Calculated properties

compound & space group & case & theory & remark & result \\
\hline
Sr3AlHO4 & I4/mcm & electrons & HSE06+SOC & - & Seebeck coefficient at 900 K (doping 1e+18 per cm³) -798 μV/K; Seebeck coefficient at 900 K (doping 1e+19 per cm³) -599 μV/K; Seebeck coefficient at 900 K (doping 1e+20 per cm³) -401 μV/K; Seebeck coefficient at 900 K (doping 1e+21 per cm³) -203 μV/K \\
orthorhombic CsCu2Cl3 & Cmcm & positive charge carriers (holes) & HSE06+SOC & The holes are so heavy that they may hop rather than move in bands, which the calculation assumes & Seebeck coefficient at 900 K (doping 1e+18 per cm³) 872 μV/K; Seebeck coefficient at 900 K (doping 1e+19 per cm³) 673 μV/K; Seebeck coefficient at 900 K (doping 1e+20 per cm³) 475 μV/K; Seebeck coefficient at 900 K (doping 1e+21 per cm³) 278 μV/K \\
triclinic Sb3SeS3 & P-1 & positive charge carriers (holes) & r²SCAN+SOC & The undoped crystal's own electrons and holes change the coefficient by 10 μV/K or more up to 10²¹ per cm³ at 300 K, up to 10²¹ at 600 K and up to 10²¹ at 900 K, and the second set's often at heavier doping and lower temperature too. Those values, of which some even have their sign reversed, hang on the overlap, and on giving electrons and holes the same relaxation time. r2SCAN can close a real gap. HSE06 gives these bands no gap & Seebeck coefficient at 900 K (doping 1e+20 per cm³) -5 μV/K \\
monoclinic Na2BeB2O5 & C2/c & positive charge carriers (holes) & HSE06+SOC & The holes are so heavy that they may hop rather than move in bands, which the calculation assumes & Seebeck coefficient at 900 K (doping 1e+18 per cm³) 878 μV/K; Seebeck coefficient at 900 K (doping 1e+19 per cm³) 680 μV/K; Seebeck coefficient at 900 K (doping 1e+20 per cm³) 481 μV/K; Seebeck coefficient at 900 K (doping 1e+21 per cm³) 282 μV/K \\
Na6Ge2S7 & C2/c & electrons & HSE06+SOC & - & Seebeck coefficient at 900 K (doping 1e+21 per cm³) -18 μV/K \\
cubic Zn3Sb4O6F6 & I-43m & positive charge carriers (holes) & HSE06+SOC & - & Seebeck coefficient at 900 K (doping 1e+18 per cm³) 827 μV/K; Seebeck coefficient at 900 K (doping 1e+19 per cm³) 629 μV/K; Seebeck coefficient at 900 K (doping 1e+20 per cm³) 430 μV/K; Seebeck coefficient at 900 K (doping 1e+21 per cm³) 231 μV/K \\
orthorhombic TaNiP2 & Pnma & conduction-band electrons & r²SCAN+SOC & The undoped crystal's own electrons and holes change the coefficient by 10 μV/K or more up to 10²¹ per cm³ at 300 K, up to 10²¹ at 600 K and up to 10²¹ at 900 K, and the second set's often at heavier doping and lower temperature too. Those values, of which some even have their sign reversed, hang on the overlap, and on giving electrons and holes the same relaxation time. r2SCAN can close a real gap & Seebeck coefficient at 900 K (doping 1e+18 per cm³) 5 μV/K; Seebeck coefficient at 900 K (doping 1e+19 per cm³) 5 μV/K \\
TaNiTe5 & Cmcm & electrons & HSE06+SOC & - & Seebeck coefficient at 900 K (doping 1e+18 per cm³) -5 μV/K; Seebeck coefficient at 900 K (doping 1e+19 per cm³) -5 μV/K; Seebeck coefficient at 900 K (doping 1e+20 per cm³) -5 μV/K; Seebeck coefficient at 900 K (doping 1e+21 per cm³) -6 μV/K \\
trigonal ZnS (zinc(II) sulfide) & P3m1 & conduction-band electrons & HSE06+SOC & - & Seebeck coefficient at 900 K (doping 1e+18 per cm³) -431 μV/K; Seebeck coefficient at 900 K (doping 1e+19 per cm³) -239 μV/K; Seebeck coefficient at 900 K (doping 1e+20 per cm³) -90 μV/K \\
cubic Sr6TiO8 & Fm-3m & conduction-band electrons & HSE06+SOC & - & Seebeck coefficient at 900 K (doping 1e+18 per cm³) -679 μV/K; Seebeck coefficient at 900 K (doping 1e+19 per cm³) -483 μV/K; Seebeck coefficient at 900 K (doping 1e+20 per cm³) -301 μV/K; Seebeck coefficient at 900 K (doping 1e+21 per cm³) -166 μV/K \\
monoclinic Bi2Te3 (bismuth(III) telluride) & C2/m & positive charge carriers (holes) & r²SCAN+SOC & The undoped crystal's own electrons and holes change the coefficient by 10 μV/K or more up to 10¹⁹ per cm³ at 300 K, up to 10²⁰ at 600 K and up to 10²⁰ at 900 K, and the second set's often at heavier doping and lower temperature too. Those values, of which some even have their sign reversed, hang on the gap, and on giving electrons and holes the same relaxation time. r2SCAN usually makes a gap too narrow. HSE06 gives these bands a gap of 0.13 eV & Seebeck coefficient at 900 K (doping 1e+19 per cm³) -9 μV/K \\
Cs2Pd3S4 & Fmmm & holes & HSE06+SOC & - & Seebeck coefficient at 900 K (doping 1e+18 per cm³) 767 μV/K; Seebeck coefficient at 900 K (doping 1e+19 per cm³) 568 μV/K; Seebeck coefficient at 900 K (doping 1e+20 per cm³) 370 μV/K; Seebeck coefficient at 900 K (doping 1e+21 per cm³) 170 μV/K \\
O1-nickel dioxide & - & positive charge carriers (holes) & HSE06+SOC & - & Seebeck coefficient at 900 K (doping 1e+18 per cm³) 849 μV/K; Seebeck coefficient at 900 K (doping 1e+19 per cm³) 650 μV/K; Seebeck coefficient at 900 K (doping 1e+20 per cm³) 452 μV/K; Seebeck coefficient at 900 K (doping 1e+21 per cm³) 254 μV/K \\
orthorhombic TlPO4 (thallium(III) phosphate) & Cmcm & positive charge carriers (holes) & HSE06+SOC & - & Seebeck coefficient at 900 K (doping 1e+18 per cm³) 774 μV/K; Seebeck coefficient at 900 K (doping 1e+19 per cm³) 576 μV/K; Seebeck coefficient at 900 K (doping 1e+20 per cm³) 379 μV/K; Seebeck coefficient at 900 K (doping 1e+21 per cm³) 188 μV/K \\
orthorhombic CuAlHfS4 & Imma & positive charge carriers (holes) & HSE06+SOC & - & Seebeck coefficient at 900 K (doping 1e+18 per cm³) 687 μV/K; Seebeck coefficient at 900 K (doping 1e+19 per cm³) 511 μV/K; Seebeck coefficient at 900 K (doping 1e+20 per cm³) 315 μV/K; Seebeck coefficient at 900 K (doping 1e+21 per cm³) 135 μV/K \\
orthorhombic Rb2P3 & Fmmm & conduction-band electrons & HSE06+SOC & - & Seebeck coefficient at 900 K (doping 1e+18 per cm³) -683 μV/K; Seebeck coefficient at 900 K (doping 1e+19 per cm³) -487 μV/K; Seebeck coefficient at 900 K (doping 1e+20 per cm³) -297 μV/K; Seebeck coefficient at 900 K (doping 1e+21 per cm³) -140 μV/K \\
Sn2Sb2Te5 & P-3m1 & electrons & HSE06+SOC & - & Seebeck coefficient at 900 K (doping 1e+19 per cm³) 25 μV/K; Seebeck coefficient at 900 K (doping 1e+20 per cm³) -184 μV/K \\
monoclinic ZnAl4O7 & C2/c & positive charge carriers (holes) & HSE06+SOC & The holes are so heavy that they may hop rather than move in bands, which the calculation assumes & Seebeck coefficient at 900 K (doping 1e+21 per cm³) 273 μV/K \\
trigonal Ca5Ta4O15 & P-3c1 & conduction-band electrons & r²SCAN+SOC & - & Seebeck coefficient at 900 K (doping 1e+18 per cm³) -763 μV/K; Seebeck coefficient at 900 K (doping 1e+19 per cm³) -565 μV/K; Seebeck coefficient at 900 K (doping 1e+20 per cm³) -370 μV/K; Seebeck coefficient at 900 K (doping 1e+21 per cm³) -189 μV/K \\
trigonal ordered Mg0.8Cd0.2S & P3m1 & conduction-band electrons & r²SCAN+SOC & - & Seebeck coefficient at 900 K (doping 1e+18 per cm³) -452 μV/K; Seebeck coefficient at 900 K (doping 1e+19 per cm³) -255 μV/K; Seebeck coefficient at 900 K (doping 1e+20 per cm³) -74 μV/K \\
BaNb2O3(PO4)2 & R-3c & electrons & r²SCAN+SOC & - & Seebeck coefficient at 900 K (doping 1e+18 per cm³) -832 μV/K; Seebeck coefficient at 900 K (doping 1e+19 per cm³) -634 μV/K; Seebeck coefficient at 900 K (doping 1e+20 per cm³) -436 μV/K; Seebeck coefficient at 900 K (doping 1e+21 per cm³) -235 μV/K \\
monoclinic Bi3AsS3 & P2_1/m & conduction-band electrons & r²SCAN+SOC & The undoped crystal's own electrons and holes change the coefficient by 10 μV/K or more up to 10¹⁹ per cm³ at 300 K, up to 10¹⁹ at 600 K and up to 10²⁰ at 900 K, and the second set's often at heavier doping and lower temperature too. Those values, of which some even have their sign reversed, hang on the gap, and on giving electrons and holes the same relaxation time. r2SCAN usually makes a gap too narrow. HSE06 gives these bands a gap of 0.05 eV & Seebeck coefficient at 900 K (doping 1e+18 per cm³) 5 μV/K; Seebeck coefficient at 900 K (doping 1e+19 per cm³) -16 μV/K \\
hexagonal MgO (magnesia) & P6_3/mmc & conduction-band electrons & r²SCAN+SOC & - & Seebeck coefficient at 900 K (doping 1e+18 per cm³) -528 μV/K; Seebeck coefficient at 900 K (doping 1e+19 per cm³) -332 μV/K; Seebeck coefficient at 900 K (doping 1e+20 per cm³) -147 μV/K \\
La2MgSnO6 & R-3 & electrons & HSE06+SOC & - & Seebeck coefficient at 900 K (doping 1e+18 per cm³) -635 μV/K; Seebeck coefficient at 900 K (doping 1e+19 per cm³) -439 μV/K; Seebeck coefficient at 900 K (doping 1e+20 per cm³) -255 μV/K; Seebeck coefficient at 900 K (doping 1e+21 per cm³) -120 μV/K \\
monoclinic C8H7CuO2S & Pc & conduction-band electrons & HSE06+SOC & - & Seebeck coefficient at 900 K (doping 1e+18 per cm³) -688 μV/K; Seebeck coefficient at 900 K (doping 1e+19 per cm³) -490 μV/K; Seebeck coefficient at 900 K (doping 1e+20 per cm³) -296 μV/K; Seebeck coefficient at 900 K (doping 1e+21 per cm³) -128 μV/K \\
rhombohedral InSbTe2 & R3m & positive charge carriers (holes) & HSE06+SOC & - & Seebeck coefficient at 900 K (doping 1e+18 per cm³) 4 μV/K \\
monoclinic C4H2KN3O & P2_1/c & conduction-band electrons & HSE06+SOC & The electrons are so heavy that they may hop rather than move in bands, which the calculation assumes & Seebeck coefficient at 900 K (doping 1e+18 per cm³) -778 μV/K; Seebeck coefficient at 900 K (doping 1e+19 per cm³) -579 μV/K; Seebeck coefficient at 900 K (doping 1e+20 per cm³) -380 μV/K; Seebeck coefficient at 900 K (doping 1e+21 per cm³) -176 μV/K \\
marcasite-type iron diselenide & - & positive charge carriers (holes) & HSE06+SOC & - & Seebeck coefficient at 900 K (doping 1e+18 per cm³) 619 μV/K; Seebeck coefficient at 900 K (doping 1e+19 per cm³) 421 μV/K; Seebeck coefficient at 900 K (doping 1e+20 per cm³) 231 μV/K; Seebeck coefficient at 900 K (doping 1e+21 per cm³) 89 μV/K \\
monoclinic Sn5Se7 & C2/m & positive charge carriers (holes) & HSE06+SOC & - & Seebeck coefficient at 900 K (doping 1e+18 per cm³) 8 μV/K; Seebeck coefficient at 900 K (doping 1e+19 per cm³) 9 μV/K \\
orthorhombic Li4Ba3Sb4 & Immm & conduction-band electrons & r²SCAN+SOC & The undoped crystal's own electrons and holes change the coefficient by 10 μV/K or more up to 10²⁰ per cm³ at 300 K, up to 10²⁰ at 600 K and up to 10²⁰ at 900 K, and the second set's often at heavier doping and lower temperature too. Those values, of which some even have their sign reversed, hang on the overlap, and on giving electrons and holes the same relaxation time. r2SCAN can close a real gap. HSE06 gives these bands a gap of 0.02 eV & Seebeck coefficient at 900 K (doping 1e+19 per cm³) -5 μV/K \\
trigonal SrBiSbO6 & P-31c & positive charge carriers (holes) & HSE06+SOC & The holes are so heavy that they may hop rather than move in bands, which the calculation assumes & Seebeck coefficient at 900 K (doping 1e+18 per cm³) 884 μV/K; Seebeck coefficient at 900 K (doping 1e+19 per cm³) 686 μV/K; Seebeck coefficient at 900 K (doping 1e+20 per cm³) 487 μV/K; Seebeck coefficient at 900 K (doping 1e+21 per cm³) 289 μV/K \\
lapieite (CuNiSbS3) & - & conduction-band electrons & r²SCAN+SOC & The undoped crystal's own electrons and holes change the coefficient by 10 μV/K or more up to 10¹⁹ per cm³ at 600 K and up to 10²⁰ at 900 K, and the second set's often at heavier doping and lower temperature too. Those values, of which some even have their sign reversed, hang on the gap, and on giving electrons and holes the same relaxation time. r2SCAN usually makes a gap too narrow & Seebeck coefficient at 900 K (doping 1e+18 per cm³) 20 μV/K; Seebeck coefficient at 900 K (doping 1e+19 per cm³) -38 μV/K \\